r2SCAN+rVV10 gives cubic antiperovskite Ba3SnO a ΔHf of -1.67 eV atom⁻¹.
r2SCAN+rVV10 gives HgSbP (130) [C2, No. 5] (remark: perhaps lowered by a distortion) a surface energy of 0.47 J/m².
r2SCAN+rVV10 predicts that MgB3O3(OH)5·5H2O [P-1] has a ΔHf of -1.59 eV atom⁻¹.
DFT-r2SCAN predicts that Fe5Ni3 [Cmmm] has a ΔHf of -0.05 eV atom⁻¹.
the RPA on a reaction (on r2SCAN's orbitals) predicts that pentaniobium trisilicide [I4/mcm, No. 140] has a RPA-calculated energy liberated on incorporation of H2 of 0.03 eV per molecule.
DFT-r2SCAN gives MnPdSb6 [C2/m, No. 12] a maximum on-site magnetic moment of 3.55 μB, a Js of 0.00 T, a modulus of the electron spin polarization P(EF) of 0.00 % and an energy of the lowest non-ferromagnetic order relative to the ferromagnetic state of -101 meV per magnetic atom.
r2SCAN+U gives Sr2MnSnO6 [Fm-3m] a magnetization M of 0.00 μB per atom.
GW (G₀W₀@r2SCAN) predicts that lutetium sesquioxide [Ia-3, No. 206] has a computed Eg of 5.91 eV. When Lu2O3 (Ia-3) is measured, the band gap is 5.5 eV.
DFT-r2SCAN gives SrLu2Te4 [Pnma, No. 62] a volume of 33.3 Å3/atom.
DFT-r2SCAN predicts that Sc3Sn (30-31) [P6_3/mmc, No. 194] has an E_vac − EF of 3.57 eV.
DFT-HSE06 predicts that KInO2 [R-3m, No. 166] has a computed direct band gap of 3.95 eV.
DFT-r2SCAN predicts that NiCrTiS4 [Imma, No. 74] has a maximum on-site magnetic moment of 2.70 μB, a Js of 0.19 T, a modulus of the electron spin polarization P(EF) of 76 % and an energy of the lowest non-ferromagnetic order relative to the ferromagnetic state of 12 meV per magnetic atom.